MgSnSb2 (I-42d), (001)-oriented surface, half a plane of Sb termination above MgSn, from the bulk band edges / r²SCAN+rVV10 / conduction band minimum below the vacuum level 4.15 eV
Rb2UO2Cl4·2H2O (P-1), (010)-oriented surface, Cl termination above H, from the bulk band edges / HSE / conduction band minimum below the vacuum level 3.84 eV
Bi3AlO6 (Cmc21), (010)-oriented surface, 2 O termination above O, from the bulk band edges / r²SCAN / conduction band minimum below the vacuum level 3.26 eV
Cu2ZnSnSeS3 (P1), (11-1)-oriented surface, SnS2 termination above Cu, from the bulk band edges / HSE / conduction band minimum below the vacuum level 4.28 eV